Simulation summary

According to r2SCAN, rock-salt strontia has an electronic dielectric constant used for the polaron calculation of 3.52, a static dielectric constant ε_0 in the Fröhlich polaron model of 17.0 and a ⟨ħω_LO⟩ of 58 meV.
At the perturbation theory for the dielectric response (r2SCAN) level, Tl₂MoO₄ (thallium(I) molybdate) in C2 shows an electronic dielectric constant used for the polaron calculation of 4.50.
According to r2SCAN, Al2TeO6 in P42/mnm has an electronic dielectric constant used for the polaron calculation of 3.54, a static dielectric constant ε_0 in the Fröhlich polaron model of 9.7 and a ⟨ħω_LO⟩ of 94 meV.